formula & symmetry & system & method & remark & result \\
\hline
RhPt2Cu8 & No. 12 & - & r2SCAN meta-GGA & - & theoretical bandgap 0.00 eV \\
Ca2IrO4 & No. 189 & - & r2SCAN meta-GGA & - & magnetization M 0.05 μ_B/atom \\
CsCuIBr6 & No. 1 & - & r²SCAN+rVV10 shifted to the HSE06 gap & - & theoretical onset energy in excess of the band gap Eg 0.04 eV; photon energy hν at the 10 per micron onset of direct absorption 3.04 eV; α at 589 nm (direct transitions only) 4.8 per μm; ideal solar conversion efficiency of a 0.5 micron thick PV cell without phonon-assisted absorption 20.3 % \\
tau-boride Ti2Co21B6 & - & - & r2SCAN meta-GGA & - & volume per atom 9.8 Å³ per atom \\
Fr3Ca2At2Br5 & No. 139 & - & r²SCAN+rVV10 & - & mean Bader effective charge QB of Fr 0.84 e; mean Bader effective charge QB of Ca 1.55 e; mean Bader effective charge QB of At -0.77 e; mean Bader effective charge QB of Br -0.81 e \\
Fe2RhPt & No. 123 & - & r2SCAN meta-GGA & - & Fe-site Vzz -0.67 ×10²¹ V/m²; asymmetry parameter of the electric field gradient at Fe 0.00; Rh-site Vzz 2.33 ×10²¹ V/m²; asymmetry parameter of the electric field gradient at Rh 0.00 \\
Ca5TiN4F2 & Amm2 & - & r²SCAN+SOC & - & valence-band spin splitting Δv 0.00 meV; conduction-electron spin splitting 0.00 meV \\
V5Mo4Fe & No. 123 & - & r2SCAN meta-GGA & metallic, and in good metals electrons carry most of the heat & ratio of bulk to shear moduli (K/G) 2.77; longitudinal elastic wave velocity (vl) 6.17 km s⁻¹; transverse acoustic velocity 3.04 km s⁻¹; Debye sound velocity vD 3.42 km s⁻¹; ΘD 422 K; minimum phonon thermal conductivity 1.2 W/mK \\
Mg3Zn3As4 & No. 8 & - & r²SCAN shifted to the HSE06 gap & - & n(0) 3.16; high-frequency dielectric constant 9.98; n(589 nm) 3.94; zero-frequency electronic birefringence Δn(0) 0.053; Δn(589 nm) 0.261; photon energy hν at the 1 per micron onset of direct absorption 1.33 eV \\
MoCoPt6 & No. 12 & - & r2SCAN meta-GGA & - & Pt–Pt nearest-neighbor distance 2.72 Å; nearest-neighbour bond length d(Mo–Pt) 2.73 Å; nearest-neighbour bond length d(Co–Pt) 2.75 Å \\
Rb5GdCr4O16 & No. 10 & recoil-free γ-ray resonance absorption by gadolinium-155 & r2SCAN meta-GGA & - & isomer shift δ at the Gd site referred to a source embedded in SmPd3 0.57 mm/s; eQV_zz(Gd) -9.66 mm/s; Gd-site Vzz -22.0 ×10²¹ V/m²; asymmetry parameter of the electric field gradient at Gd 0.18 \\
Mg4IrAg2 & No. 166 & - & r2SCAN meta-GGA & - & bandgap calculated with spin–orbit coupling (SOC) 0.00 eV \\